Compound & System & Theory & Remark & Stable charge state q at EF = EV (4H-SiC) [e] & Equilibrium defect charge with EF aligned to the bottom of the conduction band of 4H-SiC [e] \\
\hline
interstitial C near the interface of SiO2 on 4H-SiC(11-20) & 0.9 Å into the amorphous SiO2 from interface 1, bonded to 1 C + 2 Si at charge +2, bonded to 1 C + 2 Si at charge -2 & hybrid DFT (HSE06) & one site in one model; shallow levels aren't counted; includes a wider rearrangement of the stack; the defect moves or rebonds away from this site; its depth differs with its charge & 2 & -2 \\